Calculations on orthorhombic LaRhIn4 (space group Cmcm) with r2SCAN yield a compression modulus of 76 GPa.
Calculations on monoclinic K3Ba2RuO6 (space group C2/m) with r2SCAN yield an electron effective mass along [100] of 4.0 m₀.